[r2SCAN+rVV10] Rb2K4Co2O5 (rubidium potassium cobalt oxide) (space group P42/mnm): volume = 19.7 Å³/atom
[r2SCAN+rVV10] FeB-type MnB (space group Pnma): energy of formation = -0.50 eV/atom; vs expt.: formation enthalpy = -75.3 kJ/mol, or -0.39 eV/atom (orthorhombic, 298.15 K)
[GGA-PBEsol] Y-Rh-Ga compound YRhGa (space group Pnma): shear modulus = 32 GPa, Young's modulus = 89 GPa
[HSE] Tm-Mg-Ga compound TmMgGa (space group P-62m): bulk modulus in HSE06 = 65 GPa, shear modulus in HSE06 = 57 GPa, Young's modulus in HSE06 = 133 GPa
[HSE06, without spin-orbit coupling] 27R-SiC: calculated band gap in the cell = 2.92 eV; vs expt.: SiC (2H): band gap = 3.33 eV (low temperature)
[AFQMC on cohesion (with the RPA's size correction)] CaAl2O4 (calcium aluminum oxide) (space group P21/m): cohesive energy by AFQMC = 6.209 eV per atom, share of the cohesive energy that comes from correlation = 30 %
[r²SCAN] ZrIr (space group Cmcm), (101) surface: surface energy = 1.87 J/m2
[r²SCAN] Hf2N2S (space group P-3m1): volume = 14.2 Å³/atom